Computed values

crystal & space group & functional & B$_0$ [GPa] \\
\hline
FeOTe & Pmma & r²SCAN+rVV10 & 101 \\
CoGeRuO$_6$ & P$\bar{3}$1c & r²SCAN+U & 159 \\
PtAg$_3$ & Pm$\bar{3}$m & r2SCAN meta-GGA & 137 \\
ZrTaCN & R3m & r2SCAN meta-GGA & 288 \\
SrIr$_2$Sn$_2$ & P4/nmm & r2SCAN meta-GGA & 116 \\
ZrRh$_2$ & P6$_3$/mmc & r2SCAN meta-GGA & 204 \\
Ba$_3$RuO$_6$ & P2$_1$/c & r2SCAN meta-GGA & 96 \\
TiRh$_2$ & Pnma & r2SCAN meta-GGA & 231 \\
Ba2Pd4SnGe3 & P-4m2 & r2SCAN meta-GGA & 80 \\
Li$_3$AlGeO$_5$ & Pna2$_1$ & r2SCAN meta-GGA & 85 \\
CuScAs2O7 & C2 & r2SCAN meta-GGA & 115 \\
Ca$_3$P & P2$_1$/m & r²SCAN+rVV10 & 27 \\
Sc3Pd2Ge4 & C2/m & r2SCAN meta-GGA & 111 \\
SrPd$_3$As & P4/nmm & r2SCAN meta-GGA & 99 \\
CsCl-type TmCd & - & r2SCAN meta-GGA & 67 \\
monoclinic ilvaite CaFe$_3$Si$_2$O$_8$(OH) & - & r²SCAN+U & 137 \\